Computed values

Compound & Symmetry & Case & Functional & Remark & Result \\
\hline
A-La$_2$O$_3$ & - & Si incorporated on the La sublattice, total magnetic moment 0 μB for q = +1 and 1 μB for q = 0 & DD-r2SCAN & one charge is never the lowest (negative U); depends on the cell's size & ΔQ in the one-dimensional configuration coordinate diagram (+1/0) 3.19 amu^½ Å; maximum displacement of any atom between the q = +1 and q = 0 geometries 0.17 Å \\
an As vacancy near the interface of HfO2 on GaAs(110) & - & 7.1 Å into the GaAs from interface 1, the upper (110) face of GaAs against HfO2, at a site bonded to 4 Ga & r²SCAN & one site in one model; a metastable level in HSE06; the defect moves or rebonds away from this site; the same calculation in HSE06 missed its lab check & defect transition level (-2/-3) above E$_V$ of GaAs 0.50 eV \\
BeCu & Pm$\bar{3}$m & under uniaxial tension along [110], all other stress components relaxed & r²SCAN & past the first instability in r2SCAN & true axial stress σ$_t$ under 22.5% tensile strain 31.6 GPa; true axial stress σ$_t$ under 25% tensile strain 30.6 GPa \\
a-In–Ga–Zn–O with cation ratio In:Ga:Zn = 1:4:1 & - & O atom (bonded to 1 In, 2 Ga and 1 Zn; 2.68 Å from the defect) at an O vacancy holding one H (charge +1; as H on metal; the missing O was bonded to 2 Ga; nearest metals Ga at 1.8 Å, Ga at 2.4 Å, Zn at 2.7 Å, Ga at 2.9 Å and Zn at 3.0 Å) & r²SCAN & not checked against measurements; a learned potential made the glass; without the cell's charged background, about 0.2 eV higher per unit of positive charge; with the core hole its sign may differ & initial-state O 1s core-level shift (CLS) from the mean O binding energy in the defect-free film 0.13 eV; defect-induced initial-state shift in the O 1s binding energy of the same atom 0.10 eV \\